Calculated properties

1. Bi₁.₄₆₇Ga₀.₅₃₃Te₃ (space group R3̄m, No. 166), disordered solid solution: r2SCAN+rVV10 (remark: The cell didn't keep the structure that is given, since its atoms moved up to 1.1 Å from their sites, so its values are those of a distorted form) average Bi–Te bond length 3.17 Å, average Ga–Te bond length 3.11 Å
2. Zn4BeS5 (space group I-4m2), Li on Be's site: hybrid DFT (HSE06) (remark: further charges may be stable) (−1/0) thermodynamic transition level above the valence band edge 0.14 eV, (−1/0) thermodynamic transition level below the conduction band edge 3.61 eV
3. tetragonal Pd₄Sb (space group I4/m, No. 87), (110) slab, outermost layer Sb, subsurface Pd and, on the other side, outermost layer Pd, subsurface Pd and Pd: DFT (r2SCAN) average surface formation energy 1.38 J/m², half the trace of the mean surface stress tensor (tensile positive) 2.5 N/m
4. trigonal Mg₂SrSb₂ (space group P3̄m1, No. 164), Sr vacancy defect (Vac_{Sr}): hybrid DFT (HSE06) (−1/0) thermodynamic transition level above the valence band edge 0.04 eV, (−1/0) thermodynamic transition level below the conduction band edge 1.47 eV, (−2/−1) thermodynamic transition level above the valence band edge 0.14 eV, (−2/−1) thermodynamic transition level below the conduction band edge 1.36 eV
5. MgZnRhO4 (space group Imma), (011) surface, ending in Rh over Zn: DFT (r2SCAN) vacuum work function 3.61 eV
6. wolframite-type indium niobate, self-trapped hole polaron: DFT (r2SCAN) stabilisation energy of the self-trapped state 0.57 eV, energy level above the valence band maximum 1.67 eV, energy cost of the lattice distortion 1.10 eV, barrier height for site-to-site hopping 0.15 eV
7. orthorhombic Al₄BaO₇ (space group Pmn2₁, No. 31), neutral Al vacancy defect (Vac_{Al}), 4b site (0.25, 0.18, 0.47), under Al-rich conditions: DFT (r2SCAN) E_f (unrelaxed) 13.70 eV, total moment difference (final − initial) 1 μB
8. perovskite sodium nickel fluoride, (010) slab, outermost layer NaF, subsurface F, from the bulk band edges: hybrid DFT (HSE06) EA 0.99 eV
9. Ca2ZnO3 (space group Cmc21), O vacancy, site 4a at 0 0.37 0.05: r2SCAN with HSE06 band edges (remark: further charges may be stable) PL band width W(300 K) for hole capture by the +1 state 0.65 eV
10. monoclinic MnSe₂O₅ (space group C2/c, No. 15), (111̄) slab, outermost layer O, subsurface Se, from the bulk band edges: r2SCAN+U EA 2.73 eV
11. tetragonal Cr₂LaSi₂C (space group P4/mmm, No. 123), (101) slab, outermost layer half a plane of CrC, subsurface Si: DFT (r2SCAN) azimuthally averaged tensile surface stress 0.2 N/m
12. rhombohedral TaLi₇O₆ (space group R3, No. 146), antisite Ta on the Li sublattice (Ta_{Li}), site 3a: 0 0 0: r2SCAN with HSE06 band edges PL band width W(300 K) for hole capture by the +3 state 0.76 eV
13. monoclinic lanthanum oxyorthosilicate, H interstitial (Hᵢ): r2SCAN with HSE06 band edges (remark: further charges may be stable) (−1/+1) thermodynamic transition level above the valence band edge 3.88 eV, (−1/+1) thermodynamic transition level below the conduction band edge 2.35 eV
14. rhombohedral Zn₂SrBa₂Ge₂ (space group R3̄m, No. 166): r2SCAN+rVV10 minimum zinc–germanium bond distance d_min 2.52 Å, minimum strontium–zinc bond distance d_min 3.37 Å, minimum barium–germanium bond distance d_min 3.43 Å
15. hexagonal PdTiGe (space group P6̄2m, No. 189), (0001) slab, outermost layer Pd₃Ge₂, subsurface Ti₃Ge and, on the other side, outermost layer Ti₃Ge, subsurface Pd₃Ge₂: DFT (r2SCAN) average surface formation energy 2.04 J/m², half the trace of the mean surface stress tensor (tensile positive) 1.8 N/m
16. hexagonal Sc₅Te₃ (space group P6₃/mcm, No. 193), (0001) slab, outermost layer half a plane of Sc, subsurface Sc₃Te₃: DFT (r2SCAN) outward displacement of the outermost Sc atoms relative to the slab centre -0.04 Å
17. monoclinic barium carbide (space group C2/c, No. 15), (111) slab, outermost layer C, subsurface Ba, from the bulk band edges: hybrid DFT (HSE06) EA 2.23 eV
18. spinel In₅AgS₈, In vacancy defect (Vac_{In}), Wyckoff 4c, x = 0.25, y = 0.25, z = 0.25, in the chemical potential limit that most favors the defect: r2SCAN with HSE06 band edges (remark: further charges may be stable) formation energy ΔE_f with the Fermi level at the center of the bandgap 1.84 eV
19. germanium, Ni interstitial (Niᵢ), growth conditions most conducive to defect formation: r2SCAN with HSE06 band edges (remark: further charges may be stable) formation energy ΔE_f with the Fermi level at the center of the bandgap 2.02 eV
20. Mg3TeSe2 (space group Cc), interstitial Mg: r2SCAN+rVV10 with HSE06 band edges (remark: further charges may be stable) number of unpaired electrons per defect of charge +2 0.00, number of unpaired electrons per defect of charge +1 1, number of unpaired electrons per defect of charge 0 0.00
21. C14 Zn₂Mg, (0001) slab, outermost layer half a plane of Mg, subsurface 3 Zn: DFT (r2SCAN) vacuum work function 3.59 eV
22. magnesium scandium sulfide thiospinel, Cl-for-S substitution (Cl_{S}): r2SCAN with HSE06 band edges (0/+1) thermodynamic transition level above the valence band edge 2.59 eV, (0/+1) thermodynamic transition level below the conduction band edge 0.04 eV
23. tetragonal Sc₄CSb₂ (space group I4/mmm, No. 139), (101) slab, outermost layer Sc, subsurface ScC: DFT (r2SCAN) vacuum work function 3.14 eV
24. trigonal Sm₂O₂CN₂ (space group P3̄m1, No. 164), N vacancy defect (Vac_{N}), growth conditions most conducive to defect formation: r2SCAN with HSE06 band edges (remark: further charges may be stable) formation energy ΔE_f with the Fermi level at the center of the bandgap 0.95 eV